First-principles data

[OFR2] MgScTi4Ni6 [I4/mmm] (remark: doubtful: it includes the strain energy of another functional's geometry): ΔH_mix relative to ScTi2Ni3 (P4/mmm) and MgTi2Ni3 (P4/mmm) = -4.872 meV/atom